- three-coordinated O vacancy next to Ta and Sr dopants in HfO2 (Δμ(O) = −3 eV): VASP (HSE06 single points, Freysoldt) thermal trap depth of the first electron 1.76 eV, U_eff 0.308 eV, binding energy 2.29 eV